formula, system, functional, ΔHr at 298 K [eV]
the reaction Rh(Me-amd)(CO)2(g) + 2 SiH2I2(g) → RhSi(s) + SiI4(g) + CH3CHNCH3(g) + HCN(g) + 2 CO(g) + 5/2 H2(g), "Me-amd: N,N'-dimethylacetamidinate", CCSD(T) with measured sublimation enthalpies and rev-vdW-DF2's formation energy of the solid, -0.13